{"compound": "Mg2Ac4Ni2O11N", "space_group": "Pm", "system": "far pair", "method": "PET-OMat-S (machine-learned potential)", "pairwise interaction energy ΔE_int (positive = repulsive) [eV]": 0.030}
{"compound": "monoclinic Cs4In2SeCl9", "space_group": "Cm, #8", "system": "near configuration", "method": "AM05", "remark": "doubtful: it includes the strain energy of another functional's geometry", "pairwise interaction energy ΔE_int (positive = repulsive) [eV]": -2.397}
{"compound": "monoclinic Mo3ScCo8", "space_group": "C2, #5", "system": "dopants far apart", "method": "DFT-PBEsol", "remark": "doubtful: the cells may be in different spin or electronic states, so their differences needn't come from the stated change", "pairwise interaction energy ΔE_int (positive = repulsive) [eV]": -0.207}
{"compound": "monoclinic Ba7LaBi2Se4", "space_group": "Pm, #6", "system": "near configuration", "method": "HISS", "remark": "doubtful: it includes the strain energy of another functional's geometry", "pairwise interaction energy ΔE_int (positive = repulsive) [eV]": -0.195}